Computed values

HSE06-D3(BJ)//r2SCAN+rVV10 with a ωB97M-V cluster correction gives the etch step (*N)SiF3 + PF3(g) → *N(PF2) + SiF4(g) (PF3 breaking the last Si-N back bond; once the site has reacted with 2 HF) on β-Si3N4(0001) with surface group densities of 6.0 nm⁻² for NH2 and 6.0 nm⁻² for NH (in-plane cell area of 1.50 nm²) (remark: not checked against measurements; a better way to the gas may need less) an E_des of the gaseous product of 0.26 eV.